formula, space group, method, calculated band gap [eV]
AuCl3 (auric chloride), "P21/c, #14", HSE06, 2.39
Cu3Hg(OH)6Cl2, "R-3m, #166", r2SCAN+rVV10, 1.52
monoclinic lutetium oxide fluoride, -, HSE06, 6.38
Li2SrSiO4 (lithium strontium orthosilicate), "I-42m, #121", DD-r2SCANH with spin-orbit coupling, 8.96